Q: What does r2SCAN give for Li2SrGeS4 in #121?
A: The centroid of the Li-projected phonon DOS is 307 cm^-1, the centroid of the Sr-projected phonon DOS is 103 cm^-1, the centroid of the Ge-projected phonon DOS is 217 cm^-1 and the centroid of the S-projected phonon DOS is 232 cm^-1.

Task: estimate the r²SCAN+rVV10 result for C8H18Cl4Si2 in P-1.
Answer: centroid of the Si-projected phonon DOS 421 cm^-1, centroid of the C-projected phonon DOS 757 cm^-1, centroid of the H-projected phonon DOS 1627 cm^-1 and centroid of the Cl-projected phonon DOS 171 cm^-1

Q: What does r²SCAN+U give for La2ZnFeO6 in #148?
A: The mean phonon frequency is 279 cm^-1, the Debye temp. (from avg. phonon frequency) is 536 K, the width of the largest phonon bandgap is 0 cm^-1, the ZPE is 52.0 meV atom⁻¹ and the specific heat at constant volume at 298 K is 0.423 J/g·K.

Q: What does r2SCAN give for tetragonal KN3?
A: The centroid of the K-projected phonon DOS is 119 cm^-1 and the centroid of the N-projected phonon DOS is 617 cm^-1.

Q: What does r²SCAN+rVV10 give for hexagonal BaI2?
A: The centroid of the Ba-projected phonon DOS is 71 cm^-1 and the centroid of the I-projected phonon DOS is 69 cm^-1.

Q: What does r2SCAN give for Mg2In in P-62m?
A: The centroid of the Mg-projected phonon DOS is 177 cm^-1 and the centroid of the In-projected phonon DOS is 87 cm^-1.

Task: estimate the r2SCAN result for Ag2BeSiS4 in #82.
Answer: centroid of the Ag-projected phonon DOS 71 cm^-1, centroid of the Be-projected phonon DOS 459 cm^-1, centroid of the Si-projected phonon DOS 384 cm^-1 and centroid of the S-projected phonon DOS 270 cm^-1

Task: estimate the r²SCAN+U result for BiCrTiO6 in #102.
Answer: centroid of the Bi-projected phonon DOS 153 cm^-1, centroid of the Cr-projected phonon DOS 305 cm^-1, centroid of the Ti-projected phonon DOS 281 cm^-1 and centroid of the O-projected phonon DOS 436 cm^-1

Task: estimate the r2SCAN result for SnSbF5 in #9.
Answer: centroid of the Sn-projected phonon DOS 119 cm^-1, centroid of the Sb-projected phonon DOS 154 cm^-1 and centroid of the F-projected phonon DOS 242 cm^-1

Task: estimate the r²SCAN+rVV10 result for Y3In3TiTe8 in #166.
Answer: centroid of the Y-projected phonon DOS 130 cm^-1, centroid of the In-projected phonon DOS 65 cm^-1, centroid of the Ti-projected phonon DOS 165 cm^-1 and centroid of the Te-projected phonon DOS 95 cm^-1

Q: What does r2SCAN give for Rh3InSnSe2 in R-3m?
A: The centroid of the Rh-projected phonon DOS is 146 cm^-1, the centroid of the In-projected phonon DOS is 106 cm^-1, the centroid of the Sn-projected phonon DOS is 102 cm^-1 and the centroid of the Se-projected phonon DOS is 191 cm^-1.

Q: What does r²SCAN+U give for NaCrF4 in #14?
A: The centroid of the Na-projected phonon DOS is 191 cm^-1, the centroid of the Cr-projected phonon DOS is 341 cm^-1 and the centroid of the F-projected phonon DOS is 311 cm^-1.